Calculated properties

Calculations on Nb2MoCN2 (P3m1) with PBEsol yield a volume of 10.5 Å³ per atom.

Calculations on wurtzite AlN (P6$_3$mc) (+2.4% biaxial strain in the (0001) plane) with HSE06 yield a theoretical smallest direct gap of 4.971 eV. In experiments on unstrained AlN (2H, P63mc), the band gap is 6.2 eV (direct).

Calculations on CuZn2O3 (I4/mmm) with r2SCAN+D3(BJ) yield a net magnetic moment of 0.17 μB per atom.

With PBEsol, we obtain for L12 LaPd$_3$ a density of states within about 0.2 eV of the Fermi level of 0.249 states/eV per atom, a mean Fermi velocity of 7.189 10⁵ m/s, a shear modulus (Hill average) of 52.39 GPa, a Young's modulus (Hill average) of 138.7 GPa, an elastic constant C11 of 190.3 GPa and an elastic constant C12 of 101.7 GPa.